DFT results

- Sc4MgGa5 (P4/mmm), v_Mg^{0}, Mg-rich: r2SCAN meta-GGA ΔE_f without atomic relaxation 0.73 eV, net magnetic moment change Δμ 0.0 Bohr magnetons
- NaMgAs (001) (P4/nmm), terminated by Na over As, from the bulk band edges: HSE06 hybrid DFT E_vac − E_VBM 3.26 eV
- MnV2O4 (101) (I4_1/a), terminated by half a plane of V over Mn: r²SCAN+U surface energy σ 1.62 J m-2
- zinc-blende ZnSe, interstitial Al (Al_i) diffusion, q = +1: RPA+ on r²SCAN's orbitals (remark: this method missed its lab check) E_mig for diffusion in three dimensions 0.82 eV
- lithium niobate-type zinc metagermanate, Ge_Zn, in the growth environment that most promotes this defect: r²SCAN with HSE06 band edges (remark: further charges may be stable) defect formation energy of the +2 charge state for E_F at the valence band edge -5.21 eV
- C14 MgCo2 (10-11), terminated by half a plane of Co over MgCo: r2SCAN meta-GGA surface energy σ 1.85 J m-2
- SrNH (Pnma), La on Sr's site, in the growth that favours it most: r²SCAN with HSE06 band edges defect formation energy with E_F halfway between the VBM and CBM 0.06 eV
- Cu3InO6 (Cmmm), v_Cu^{0}, Wyckoff position 2a at (0, 0, 0), Cu-rich limit: r2SCAN meta-GGA E_f 3.53 eV